First-principles data

MgGeO3 (R32) by PBEsol → effective mass of electrons 0.31 m_e